DFT results

Q: What does r2SCAN+rVV10 give for orthorhombic Ag2CdSnTe2Se2 in Fmm2?
A: The mass density is 5.89 g cm⁻³, the energy above the convex hull of competing phases is 49 meV per atom and the atomisation energy per atom is 2.98 eV atom⁻¹.

Task: estimate the r2SCAN meta-GGA result for monoclinic Co3PtO6 in P2/m.
Answer: mass density 7.89 g cm⁻³, energy above the convex hull of competing phases 110 meV per atom and atomisation energy per atom 4.73 eV atom⁻¹

Task: estimate the r2SCAN meta-GGA result for Y2Cu17 in R-3m.
Answer: mass density 8.20 g cm⁻³, energy above the convex hull of competing phases 9 meV per atom, atomisation energy per atom 4.03 eV atom⁻¹ and Fermi-level density of states 0.44 per eV per atom

Task: estimate the r2SCAN meta-GGA result for cubic GaAs.
Answer: mass density 5.28 g cm⁻³, energy above the convex hull of competing phases -454 meV per atom and atomisation energy per atom 3.31 eV atom⁻¹
In experiments on GaAs (F-43m), the density is 5.36 g/cm³ (zincblende) and the cohesive energy is 3.26 eV per atom (printed per chemical bond, four bonds per atom pair).